{"formula": "Si(100) contacted by Ni2Si, with Se segregated at the interface", "xc": "r²SCAN", "interfacial energy σ [J/m2]": 1.08}